DFT results

Within r2SCAN meta-GGA, the 119Sn Mössbauer spectrum of LiNpSn2Br8 [P2/m] is found to have a Sn isomer shift relative to CaSnO3 or SnO2 of 4.18 mm/s, a nuclear quadrupole splitting of Sn of -0.42 mm/s, a tin electric field gradient (V_zz) of 4.46 ×10²¹ V/m² and a (V_xx − V_yy)/V_zz at the Sn site of 0.91.
Within r2SCAN meta-GGA, the 119Sn Mössbauer spectrum of Sc4SnSbN2 [P-6m2] is found to have a Sn isomer shift relative to CaSnO3 or SnO2 of 2.13 mm/s, a nuclear quadrupole splitting of Sn of 2.78 mm/s, a tin electric field gradient (V_zz) of -33.6 ×10²¹ V/m² and a (V_xx − V_yy)/V_zz at the Sn site of 0.00.
Within r2SCAN meta-GGA, the 119Sn Mössbauer spectrum of Pd4AgSn [C2/m] is found to have a Sn isomer shift relative to CaSnO3 or SnO2 of 1.53 mm/s, a nuclear quadrupole splitting of Sn of -0.43 mm/s, a tin electric field gradient (V_zz) of 5.24 ×10²¹ V/m² and a (V_xx − V_yy)/V_zz at the Sn site of 0.09.
The 119Sn Mössbauer spectrum of K3SnIrCl8 [Pmn21] was studied in r²SCAN+rVV10, where its Sn isomer shift relative to CaSnO3 or SnO2 equals 1.94 mm/s, its nuclear quadrupole splitting of Sn equals 2.26 mm/s, its tin electric field gradient (V_zz) equals -27.2 ×10²¹ V/m² and its (V_xx − V_yy)/V_zz at the Sn site equals 0.13.
Within r2SCAN meta-GGA, the Mössbauer hyperfine parameters of 119Sn in Sn (elemental tin) [Fm-3m] is found to have a Sn isomer shift relative to CaSnO3 or SnO2 of 2.97 mm/s and a nuclear quadrupole splitting of Sn of 0.00 mm/s.
The Mössbauer hyperfine parameters of 119Sn in CrSn2F6 [P-1] was studied in r²SCAN+rVV10, where its Sn isomer shift relative to CaSnO3 or SnO2 equals 3.40 mm/s, its nuclear quadrupole splitting of Sn equals 1.38 mm/s, its tin electric field gradient (V_zz) equals -16.6 ×10²¹ V/m² and its (V_xx − V_yy)/V_zz at the Sn site equals 0.09.
The Mössbauer hyperfine parameters of 119Sn in Sr2Pt3SnGe4 [P-4m2] was studied in r2SCAN meta-GGA, where its Sn isomer shift relative to CaSnO3 or SnO2 equals 2.05 mm/s, its nuclear quadrupole splitting of Sn equals 1.30 mm/s, its tin electric field gradient (V_zz) equals -15.7 ×10²¹ V/m² and its (V_xx − V_yy)/V_zz at the Sn site equals 0.00.
Within r2SCAN meta-GGA, the Mössbauer hyperfine parameters of 119Sn in ScRh2Sn [I4/mmm] is found to have a Sn isomer shift relative to CaSnO3 or SnO2 of 1.38 mm/s, a nuclear quadrupole splitting of Sn of 0.09 mm/s, a tin electric field gradient (V_zz) of -1.14 ×10²¹ V/m² and a (V_xx − V_yy)/V_zz at the Sn site of 0.00.
Within r2SCAN meta-GGA, the Mössbauer hyperfine parameters of 119Sn in TlPuSn2Br8 [P-1] is found to have a Sn isomer shift relative to CaSnO3 or SnO2 of 3.98 mm/s, a nuclear quadrupole splitting of Sn of 0.93 mm/s, a tin electric field gradient (V_zz) of -11.2 ×10²¹ V/m² and a (V_xx − V_yy)/V_zz at the Sn site of 0.18.
The 119Sn Mössbauer spectrum of SnSe [I4mm] was studied in r²SCAN+rVV10, where its Sn isomer shift relative to CaSnO3 or SnO2 equals 3.67 mm/s, its nuclear quadrupole splitting of Sn equals 0.09 mm/s, its tin electric field gradient (V_zz) equals -1.12 ×10²¹ V/m² and its (V_xx − V_yy)/V_zz at the Sn site equals 0.00.
The Mössbauer hyperfine parameters of 119Sn in CrFe2SnC [C2/m] was studied in r2SCAN meta-GGA, where its Sn isomer shift relative to CaSnO3 or SnO2 equals 1.60 mm/s, its nuclear quadrupole splitting of Sn equals 0.91 mm/s, its tin electric field gradient (V_zz) equals -10.2 ×10²¹ V/m² and its (V_xx − V_yy)/V_zz at the Sn site equals 0.68.
The Mössbauer hyperfine parameters of 119Sn in Ba2SrSnSe4 [P2/m] was studied in r²SCAN+rVV10, where its Sn isomer shift relative to CaSnO3 or SnO2 equals 3.98 mm/s, its nuclear quadrupole splitting of Sn equals -0.03 mm/s, its tin electric field gradient (V_zz) equals 0.37 ×10²¹ V/m² and its (V_xx − V_yy)/V_zz at the Sn site equals 0.20.
Within r2SCAN meta-GGA, the Mössbauer hyperfine parameters of 119Sn in Heusler LiAg2Sn is found to have a Sn isomer shift relative to CaSnO3 or SnO2 of 1.83 mm/s and a nuclear quadrupole splitting of Sn of 0.00 mm/s.
Within r2SCAN meta-GGA, the 119Sn Mössbauer spectrum of CrSnSbO6 [P42nm] is found to have a Sn isomer shift relative to CaSnO3 or SnO2 of 0.07 mm/s, a nuclear quadrupole splitting of Sn of -0.48 mm/s, a tin electric field gradient (V_zz) of 5.29 ×10²¹ V/m² and a (V_xx − V_yy)/V_zz at the Sn site of 0.79.
The Mössbauer hyperfine parameters of 119Sn in Rb2SnCl6 (rubidium hexachlorostannate(IV)) [Fm-3m] was studied in r²SCAN+rVV10, where its Sn isomer shift relative to CaSnO3 or SnO2 equals 0.66 mm/s and its nuclear quadrupole splitting of Sn equals 0.00 mm/s.
The 119Sn Mössbauer spectrum of Ca3Au3Sn [C2/m] was studied in r2SCAN meta-GGA, where its Sn isomer shift relative to CaSnO3 or SnO2 equals 1.95 mm/s, its nuclear quadrupole splitting of Sn equals -0.94 mm/s, its tin electric field gradient (V_zz) equals 11.3 ×10²¹ V/m² and its (V_xx − V_yy)/V_zz at the Sn site equals 0.12.